Computed values

- InAl4SbAs4 in R3m, +1% biaxial strain in the (11-20) plane: LDA (remark: without LO-TO splitting) highest-frequency Γ mode without LO–TO splitting 373 cm^-1
- BaSiN2 in I-42d, +2.4% biaxial strain in the (110) plane: SOGGA11 (remark: without LO-TO splitting) highest-frequency Γ mode without LO–TO splitting 991 cm^-1
- WHf in Fd-3m, No. 227: optB88-vdW mean atomic volume 18.2 A^3/atom
- AlZr2Sc in P4/mmm, No. 123: PBEsol (remark: without LO-TO splitting) highest-frequency Γ mode without LO–TO splitting 246 cm^-1